When the gas-phase reaction Ru(C2H5)Cp(CO)2 + SiH3OH → Ru(OSiH3)Cp(CO)2 + C2H6 (second reactant: a molecular model of a lone silanol, in its smallest model; surface modeled: silica) is calculated with ωB97X-D3(BJ), the Δ_rS(298 K, 1 bar) is -14.5 J/(mol K) and the zero-point energy correction to the reaction enthalpy is 0.4 kJ mol⁻¹.
When the homogeneous gas reaction in which Rh(CH2CHCH2)(CO) oxidatively adds HI to afford RhH(CH2CHCH2)I(CO) is calculated with ωB97X-D3(BJ), the Δ_rS(298 K, 1 bar) is -145.8 J/(mol K) and the zero-point energy correction to the reaction enthalpy is 11.4 kJ mol⁻¹.
When the homogeneous gas reaction in which Ru(CO)4 oxidatively adds CH4 to afford RuH(CH3)(CO)4 is calculated with ωB97X-D3(BJ), the Δ_rS(298 K, 1 bar) is -140.7 J/(mol K) and the zero-point energy correction to the reaction enthalpy is 3.5 kJ mol⁻¹.
We ran ωB97X-D3(BJ) on the gas-phase protolysis MoO2Br2 + CH3OH → MoO2(CH3O)Br + HBr and found that its Δ_rS(298 K, 1 bar) is -2.8 J/(mol K) and its zero-point energy correction to the reaction enthalpy is -11.1 kJ mol⁻¹.
When the gas-phase oxidative addition Ir(Me-amd)(CO)2 + H2 → IrH2(Me-amd)(CO)2 (Me-amd: N,N'-dimethylacetamidinate) is calculated with ωB97X-D3(BJ), the Δ_rS(298 K, 1 bar) is -123.4 J/(mol K) and the zero-point energy correction to the reaction enthalpy is 19.0 kJ mol⁻¹.
We ran ωB97X-D3(BJ) on the gas-phase reaction Si(CH3)3(N(CH3)2) + cyclo[NHSiH2NHSiH2] → Si(CH3)3(NHSiH2NHSiH2N(CH3)2) (second reactant: a molecular model of a silazane ring of two Si; surface modeled: silicon nitride) (remark: a structure keeps a stray imaginary mode) and found that its Δ_rS(298 K, 1 bar) is -167.9 J/(mol K) and its zero-point energy correction to the reaction enthalpy is 7.8 kJ mol⁻¹.
When Co(CH2CHCH2)(CO)3 + Al(CH3)2Cl → CoCl(CO)3 + Al(CH2CHCH2)(CH3)2 (gas-phase ligand exchange) is calculated with ωB97X-D3(BJ), the Δ_rS(298 K, 1 bar) is 41.6 J/(mol K) and the zero-point energy correction to the reaction enthalpy is -10.6 kJ mol⁻¹.
When the gas-phase silylation Rh(C2H4)2(acac) + SiH4 → Rh(C2H4)2(SiH3) + Hacac (Hacac: acetylacetone (enol), acac: acetylacetonate) is calculated with ωB97X-D3(BJ), the Δ_rS(298 K, 1 bar) is 59.6 J/(mol K) and the zero-point energy correction to the reaction enthalpy is 4.3 kJ mol⁻¹.
We ran ωB97X-D3(BJ) on the homogeneous gas reaction in which Ni(PF3)3 oxidatively adds HCl to afford NiHCl(PF3)3 (remark: the path may end in a higher isomer of the product) and found that its Δ_rS(298 K, 1 bar) is -153.1 J/(mol K) and its zero-point energy correction to the reaction enthalpy is 8.1 kJ mol⁻¹.
When TaI5 + Al(CH3)2Cl → TaClI4 + Al(CH3)2I (gas-phase ligand exchange) is calculated with ωB97X-D3(BJ), the Δ_rS(298 K, 1 bar) is 9.9 J/(mol K) and the zero-point energy correction to the reaction enthalpy is 0.4 kJ mol⁻¹.
When the silylation channel of the gas-phase NbCl5 + SiH4 reaction leading to Nb(SiH3)Cl4 + HCl is calculated with ωB97X-D3(BJ), the Δ_rS(298 K, 1 bar) is 22.0 J/(mol K) and the zero-point energy correction to the reaction enthalpy is -1.6 kJ mol⁻¹.
We ran ωB97X-D3(BJ) on the gas-phase reaction between NbF5 and CH3 yielding NbF4 and CH3F by abstraction and found that its Δ_rS(298 K, 1 bar) is 20.4 J/(mol K) and its zero-point energy correction to the reaction enthalpy is 17.1 kJ mol⁻¹.